DFT results

Al2Y4O (No. 139), on the lattice of Y4In2O by OFR2 (remark: doubtful: the average over energy may be far from the value at the Fermi level itself, and can even change the other way) => density of states within about 0.2 eV of the Fermi energy 0.493 states/eV per atom
Mo2RuRh3Si2 (I4mm), -0.8% uniaxial strain along [110] by DFT (LDA) => density of states within about 0.2 eV of the Fermi energy 0.470 states/eV per atom
Au2YSi2 (No. 139) by DFT (r2SCAN) => density of states within about 0.2 eV of the Fermi energy 0.224 states/eV per atom
InSc3O (No. 221) by BEEF-vdW => density of states within about 0.2 eV of the Fermi energy 0.717 states/eV per atom
TaNbSi3C5 (P3m1), at 3 GPa by DFT (r2SCAN) (remark: doubtful: the average over energy may be far from the value at the Fermi level itself, and can even change the other way) => density of states within about 0.2 eV of the Fermi energy 0.315 states/eV per atom
Rh3Ir (No. 187) by DFT (r2SCAN) => density of states within about 0.2 eV of the Fermi energy 1.479 states/eV per atom, mean magnitude of the group velocity on the Fermi surface 4.128 10⁵ m/s, orientationally averaged unscreened plasma frequency 8.218 eV, intraband plasma energy for polarisation parallel to the basal plane 7.865 eV, Drude plasma energy ħω_p along the c axis 8.883 eV, direction-averaged ρλ 3.849 10⁻¹⁶ Ω m²
HfPdCu4 (F-43m) by DFT (LDA) => density of states within about 0.2 eV of the Fermi energy 0.431 states/eV per atom
Au3In (Pm-3m) by r²SCAN+SOC => density of states within about 0.2 eV of the Fermi energy 0.305 states/eV per atom, mean magnitude of the group velocity on the Fermi surface 11.99 10⁵ m/s
Ru4ZrMg (No. 216), +3% biaxial strain in the (001) plane by BLYP => density of states within about 0.2 eV of the Fermi energy 1.256 states/eV per atom, energy difference ΔE with respect to the unstrained lattice 9.880 meV per atom, ⟨σ_∥⟩ (tension positive) 3.306 GPa
AgPdY2 (No. 123) by r²SCAN+SOC => density of states within about 0.2 eV of the Fermi energy 0.721 states/eV per atom
NiRbH (No. 63) by PBEsol+SOC => density of states within about 0.2 eV of the Fermi energy 0.387 states/eV per atom, highest spin moment of any atom 0.147 Bohr magnetons, maximum magnitude of the site-projected orbital moment 0.020 Bohr magnetons
HgNaRb2F6 (No. 225) by r²SCAN+SOC (remark: doubtful: the average over energy may be far from the value at the Fermi level itself, and can even change the other way) => density of states within about 0.2 eV of the Fermi energy 0.853 states/eV per atom
SnCr3Ge2 (No. 191) by DFT (r2SCAN) => density of states within about 0.2 eV of the Fermi energy 0.806 states/eV per atom
Sn3Si2C3 (No. 42) by hybrid DFT (HSE06) => density of states within about 0.2 eV of the Fermi energy 0.325 states/eV per atom
PdRuTi4 (No. 123), -3% biaxial strain in the (001) plane, other dimensions held by HISS (remark: doubtful: the average over energy may be far from the value at the Fermi level itself, and can even change the other way) => density of states within about 0.2 eV of the Fermi energy 0.496 states/eV per atom
NiPtAl4 (No. 65) by DFT (LDA) => density of states within about 0.2 eV of the Fermi energy 0.374 states/eV per atom
AuNi2Y3 (No. 123), on the lattice of Y3Ni2Cu by DFT (PBEsol) => density of states within about 0.2 eV of the Fermi energy 0.711 states/eV per atom
CuPt2Ir (No. 47) by DFT (PBEsol) => density of states within about 0.2 eV of the Fermi energy 1.102 states/eV per atom, mean magnitude of the group velocity on the Fermi surface 2.828 10⁵ m/s
Bi2SnZn (No. 122), +1.5% uniaxial strain along [001] by DFT (r2SCAN) => density of states within about 0.2 eV of the Fermi energy 0.058 states/eV per atom, energy difference ΔE with respect to the unstrained lattice 0.880 meV per atom, σ (uniaxial, tension positive) 0.551 GPa
Al3CuAg2 (No. 65) by mBEEF => density of states within about 0.2 eV of the Fermi energy 0.349 states/eV per atom
IrRuMgGe (No. 216) by r²SCAN+SOC => density of states within about 0.2 eV of the Fermi energy 0.350 states/eV per atom, mean magnitude of the group velocity on the Fermi surface 6.896 10⁵ m/s
Ti2Au (I4/mmm) by DFT (r2SCAN) => density of states within about 0.2 eV of the Fermi energy 0.425 states/eV per atom, mean magnitude of the group velocity on the Fermi surface 4.276 10⁵ m/s
AlZnRhIr (No. 216), -0.8% biaxial strain in the (110) plane by DFT (PBEsol) => density of states within about 0.2 eV of the Fermi energy 0.250 states/eV per atom, mean magnitude of the group velocity on the Fermi surface 9.094 10⁵ m/s, energy difference ΔE with respect to the unstrained lattice 2.307 meV per atom, ⟨σ_∥⟩ (tension positive) -3.569 GPa
Sc2ZnAl (P4/mmm) by WC => density of states within about 0.2 eV of the Fermi energy 0.643 states/eV per atom, mean magnitude of the group velocity on the Fermi surface 3.402 10⁵ m/s
HfNiRhIn (F-43m), on the lattice of HfRuRhIn by HISS => density of states within about 0.2 eV of the Fermi energy 0.509 states/eV per atom, spin polarization P close to the Fermi level -16.71 %, highest spin moment of any atom 0.221 Bohr magnetons
ZrNiSi (P63mc) by DFT (LDA) => density of states within about 0.2 eV of the Fermi energy 0.255 states/eV per atom
NiVTi (No. 107), on the lattice of TiNbNi by r²SCAN+rVV10 => density of states within about 0.2 eV of the Fermi energy 0.858 states/eV per atom, mean magnitude of the group velocity on the Fermi surface 2.415 10⁵ m/s, orientationally averaged unscreened plasma frequency 3.129 eV, intraband plasma energy for polarisation parallel to the basal plane 3.234 eV, Drude plasma energy ħω_p along the c axis 2.909 eV, direction-averaged ρλ 14.41 10⁻¹⁶ Ω m²
β-tungsten monoboride (No. 63) by DFT (PBEsol) => density of states within about 0.2 eV of the Fermi energy 0.395 states/eV per atom, mean magnitude of the group velocity on the Fermi surface 6.723 10⁵ m/s
Sc3AuIn2Al3 (P-62m) by hybrid DFT (HSE06) => density of states within about 0.2 eV of the Fermi energy 0.336 states/eV per atom
Lu4SnN2S (P-6m2), on the lattice of Sc4SnN2S by r²SCAN+SOC => density of states within about 0.2 eV of the Fermi energy 0.238 states/eV per atom
AlTi2C (No. 166), -1.5% biaxial strain in the (11-20) plane by DFT (r2SCAN) => density of states within about 0.2 eV of the Fermi energy 0.320 states/eV per atom, mean magnitude of the group velocity on the Fermi surface 4.391 10⁵ m/s, energy difference ΔE with respect to the unstrained lattice 6.815 meV per atom, ⟨σ_∥⟩ (tension positive) -5.323 GPa
Zn3S2Se (Immm) by vdW-DF3-opt2 => density of states within about 0.2 eV of the Fermi energy 0.231 states/eV per atom